{"compound": "monoclinic hafnium(IV) oxide", "space_group": "P21/c", "system": "Hf-site As (AsHf), charge -2, spin 1/2, about C1 symmetry, nucleus: As with 2 O at 1.85 to 1.86 Å, part of the defect and with the most spin", "method": "r2SCAN on HSE06 geometries", "remark": "this charge is never the stable one; the isotropic part lacks core polarization; in a test radical the isotropic part was over 25% off the all-electron value", "⁷⁵As isotropic hfcc [MHz]": -106, "axial hyperfine interaction parameter b for ⁷⁵As (where A∥ = a + 2b) [MHz]": 285}
{"compound": "reaction [Cu(H2O)4]⁺ + NO2⁻ ⇌ [Cu(NO2)(H2O)3] + H2O in water", "system": "ligand, in any protonation state: nitrite", "method": "PBE0-D3(BJ)/SMD//B3LYP-D4 with no outer waters", "remark": "the same calculation in ωB97M-V/SMD missed its lab check; the method's mean absolute error on like measurements is 8.8 log units", "common logarithm of the equilibrium binding constant at 25 °C": 5.8}
{"compound": "AlN(0001), with NH2 on three in four of the top Al atoms and NH3 on the rest", "system": "ethanol adsorbed, 1.00 nm² cell", "method": "rev-vdW-DF2//r2SCAN+rVV10", "remark": "not checked against measurements; the polar slab has an unscreened field", "ΔE_ads for the molecularly adsorbed state (negative = stable) [eV]": -0.42}
{"compound": "a-Al2O3 (7.2 OH/nm²)", "system": "reaction O-H* + Mo(NMe2)4 → O-Mo(NMe2)3* + HNMe2 (Mo(NMe2)4 = tetrakis(dimethylamido)molybdenum) at a full inhibitor layer of acetylacetone (enol) (bound by Hacac + OH* → C5H7O2* + H2O; 3.6 per nm²), 1.11 nm² cell", "method": "optB88-vdW//r2SCAN+rVV10", "remark": "not checked against measurements; a surface atom is drawn up, over an unknown barrier; one patch of a glass that a learned potential made; the slab has a lower form", "energy of the adsorbed products relative to the separated reactants [eV]": 1.08, "ΔE, separated reactants → separated products [eV]": -0.04}
{"compound": "amorphous In-Ga-Zn oxide (In:Ga:Zn = 2:1:1)", "system": "O atom (bonded to 4 In at 2.12 to 2.47 Å), defect-free, quenched sample 3", "method": "DFT-r2SCAN", "remark": "such values missed their lab check; a learned potential made the glass", "¹⁷O quadrupolar coupling constant C_Q [MHz]": 3.08, "electric field gradient asymmetry parameter": 0.79}
{"compound": "Σ21 (4-21)[11-2] symmetric tilt grain boundary in diamond-cubic Si", "method": "DFT-HSE06", "remark": "not checked against measurements", "W_sep (work of separation) [J/m²]": 2.49}
{"compound": "SiOCH model surface of methylated a-SiO2 (2.8 Si-CH3/nm², 1.4 OH/nm²)", "system": "reaction O-H* + MoOF4 → O-MoF4(OH)*, 1.45 nm² cell", "method": "r2SCAN+rVV10", "remark": "an unconfirmed saddle; one patch of a glass that a learned potential made; the slab may have a lower form", "qB(reacting H, TS) from Bader charge analysis [e]": 0.65, "qB(reacting Mo, TS) from Bader charge analysis [e]": 3.07}
{"compound": "the aqueous cleavage of the Si-C bond of Si(CH2SiH3)F2-CH2SiH3 (a cluster model of SiC or SiCO) by water", "system": "3 further explicit waters, in pure water, direct path with no adduct", "method": "ωB97M-V/C-PCM//B3LYP-D4", "remark": "this method missed its lab check", "Δ‡G at 25 °C (greatest increase from the reactants or any preceding local minimum) [kJ mol⁻¹]": 176.1, "decadic logarithm of the Eyring–Polanyi rate per bond in s⁻¹ at 25 °C in neat water": -18.1}
{"compound": "Σ35 (513)[11-2] symmetric tilt grain boundary in rock-salt HfN", "method": "RPBE", "remark": "not checked against measurements", "W_sep (work of separation) [J/m²]": 2.25}
{"compound": "the aqueous reaction HCl + Hf(OH)3(OHfF(OH)2) → HfFCl(OH)2 + Hf(OH)4", "system": "undissociated molecules at 1 mol/L in pure water, no explicit solvent", "method": "ωB97M-V/SMD//B3LYP-D4", "remark": "checked against only a few measurements", "reaction Gibbs energy ΔrG at 25 °C [kJ mol⁻¹]": -29.3, "electronic reaction energy ΔE [kJ mol⁻¹]": -13.3}
{"compound": "gas-phase reaction RuCp2 + SiF(OSiH3)3 → RuCpF + Si(OSiH3)3(cyclo[CHCHCHCHCH])", "system": "second reactant: a molecular model of a fluoride; surface modeled: silica", "method": "ωB97M-V//ωB97X-D3(BJ)", "remark": "not checked against measurements", "enthalpy of the singlet transition state for step 2 of 2 relative to the separated reactants at 298 K [kJ mol⁻¹]": 231.6}
{"compound": "bare Pt(111)", "system": "one impact of a neutral 4 eV Xe atom, incident at 45° from the normal, on a line that passes 1.17 Å from Pt at the top and 1.94 Å from Pt at the top, slab at 0 K, at the moment of the greatest force on the projectile", "method": "PBEsol on r2SCAN geometries", "remark": "not checked against measurements; one trajectory, not a mean", "potential energy U, with U = 0 for the slab at rest and the projectile infinitely far away [eV]": 1.32}
{"compound": "InP", "space_group": "F-43m", "system": "Cd on In's site at the intrinsic stacking fault on (111), charge -1, relative to its site in the bulk on the polar fault's lower-energy side", "method": "r2SCAN (VASP)", "remark": "not checked against measurements; uncertain by about 0.005 eV from the potential step across the fault", "E_seg (hexagonal stacking, 0.4 Å from the fault midplane toward the cation face) [eV]": 0.023, "relative defect energy ΔE at a hexagonal (h) site 3.0 Å from the fault mid-plane towards the anion-polar face [eV]": 0.003, "relative energy of the site with local cubic stacking 3.9 Å from the fault midplane on the cation-face side [eV]": 0.037, "relative energy of the site with local cubic stacking 10.7 Å from the fault midplane on the cation-face side [eV]": 0.032}
{"compound": "amorphous InGaZnO4 of low density (5.24 g/cm³)", "system": "Zn atom (bonded to 4 O; 2.45 Å from the defect) at interstitial H (charge +1; as a hydroxyl; nearest metals Zn at 2.5 Å, In at 2.7 Å, Ga at 3.2 Å, Ga at 3.4 Å and Zn at 3.5 Å)", "method": "LAK on r2SCAN geometries", "remark": "such values missed their lab check; a learned potential made the glass", "C_Q(⁶⁷Zn) [MHz]": 20.7}
{"compound": "SiH3 adlayer on the Ru(0001) surface", "system": "1.02 nm² cell", "method": "RPBE//rev-vdW-DF2", "average formation energy per adsorbate with respect to SiH4 and H2 gases, 1.0 adsorbates/nm² [eV]": -1.96, "average formation energy per adsorbate with respect to SiH4 and H2 gases, 5.9 adsorbates/nm² [eV]": -1.59, "average formation energy per adsorbate with respect to SiH4 and H2 gases, 6.9 adsorbates/nm² [eV]": -1.32}
{"compound": "Pca2_1 Hf0.5Zr0.5O2 (101) slab in vacuum (6 cation layers)", "system": "polar axis c, Hf and Zr in alternate planes, with 1 × (OH⁻ added on the positive face and H⁺ added on the negative face) per 37 Å² cell", "method": "r2SCAN+rVV10", "remark": "not checked against measurements", "surface stress f along the 5.04 Å cell axis (f > 0 for tension) [N/m]": 0.61, "tension-positive surface stress at right angles to the cell's 5.04 Å side [N/m]": 5.43, "magnitude of the surface shear stress along the 5.04 Å cell edge [N/m]": 1.49}